Simulation summary

| formula | space group | functional | extinction coefficient k of the film at 365 nm | film n at 365 nm |
|---|---|---|---|---|
| Pd6Cu7 | I4/mmm | r²SCAN, with independent particles | 2.48 | 1.63 |
| cubic Fe<sub>3</sub>P | Fm-3m, no. 225 | r²SCAN, with independent particles | 2.79 | 2.60 |
| tetragonal Ba<sub>2</sub>CuO<sub>6</sub>Os | I4/mmm, no. 139 | r²SCAN, with independent particles | 1.33 | 2.27 |
| Ta3AlB8 | P6/mmm | r²SCAN, with independent particles | 2.72 | 2.41 |
| hexagonal Ga<sub>3</sub>Pd<sub>2</sub>Pr | P6/mmm, no. 191 | r²SCAN, with independent particles | 2.31 | 2.28 |
| orthorhombic Co<sub>2</sub>Ge<sub>3</sub>Tb<sub>3</sub> | Cmcm, no. 63 | r²SCAN, with independent particles | 2.22 | 2.68 |
| orthorhombic Ba<sub>2</sub>O<sub>5</sub>Sc<sub>2</sub> | Ima2, no. 46 | r²SCAN with the gap of HSE06, with independent particles | 0.00 | 2.06 |
| Cr2Ta2O11 | R-3m | r²SCAN with the gap of HSE06, with independent particles | 0.07 | 2.72 |